Simulation summary

Co$_2$WTa$_3$ (space group Fmm2), biaxially strained by +1.5% in the (001) plane; optB86b-vdW; density of states within about 0.2 eV of the Fermi energy: 0.853 states/eV per atom; strain energy: 6.670 meV/atom; average in-plane normal stress (+ tensile, − compressive): 4.842 GPa